Simulation summary

We ran revPBE on Pb replacing Ge in a sheet of GeSe (1 out of 16) (remark: doubtful: it includes the strain energy of another functional's geometry) and found that its substitution energy is -0.52 eV. We ran PBE+D3(BJ) on P replacing S (site 4 of 7) in S7SeW4 [Cm] (1 out of 14) and found that its substitution energy is 1.76 eV. We ran GGA-PBEsol on As replacing Ge (site 3 of 7) in Ge7Si [R3m] (1 out of 28) (remark: doubtful) and found that its substitution energy is 0.36 eV. We ran PET-MAD-S 1.6 (machine-learned potential) on P substituting for Te (site 3 of 4) in hexagonal GeSb4Te7 [P-3m1] (1 in 21) (remark: doubtful: it includes the strain energy of another functional's geometry) and found that its substitution energy is 0.95 eV. We ran PW91 on B replacing Si in 3C-CSi (1 out of 16) (remark: doubtful: it includes the strain energy of another functional's geometry) and found that its substitution energy is 2.18 eV. We ran GGA-PBEsol on Au substituting for Pd in PdCoSi4 [P4/mmm] (1 in 4) and found that its substitution energy is 1.40 eV. When S replacing Se (next to 2 Hg and 2 Zn) in HgMgSe4Zn2 [Pmm2] (1 out of 16) is calculated with PET-OMat-S (machine-learned potential), the substitution energy is -0.03 eV. We ran rSCAN on Te substituting for Bi in half-Heusler MgCuBi [F-43m] (1 in 8) (remark: doubtful: it includes the strain energy of another functional's geometry) and found that its substitution energy is -0.20 eV. We ran SevenNet-l3i5 (machine-learned potential) on Mo replacing Ti in C54 Si2Ti [Fddd] (1 out of 12) and found that its substitution energy is 0.00 eV. When N replacing S (next to 3 Bi) in BiS2Sb3Te4 [Cm] (1 out of 6) is calculated with LDA (remark: doubtful: it includes the strain energy of another functional's geometry), the substitution energy is 2.58 eV. When P replacing O (site 1 of 2) in Cr2MnO4 [I41md] (1 out of 16) is calculated with GGA-PBEsol (remark: doubtful), the substitution energy is 4.85 eV. When P replacing C in CHfNTi [R3m] (1 out of 7) is calculated with PET-MAD-S 1.6 (machine-learned potential), the substitution energy is 1.34 eV. We ran PBE+D3(BJ) on Cd replacing Mg in Mg2Sb2Sr [P-3m1] (1 out of 12) (remark: doubtful: it includes the strain energy of another functional's geometry) and found that its substitution energy is 0.57 eV. When Hf replacing vanadium in C2GaV [R3m] (1 out of 7) is calculated with GGA-PBE, the substitution energy is -0.02 eV. We ran MACE-MPA-0+D3(BJ) (machine-learned potential) on P replacing Se (site 1 of 3) in S2Se3TeZn6 [P3m1] (1 out of 9) and found that its substitution energy is 1.24 eV. We ran SevenNet-l3i5 (machine-learned potential) on Sn substituting for Ga (site 2 of 2) in InGa2AlAs4 [P1] (1 in 8) and found that its substitution energy is 0.78 eV.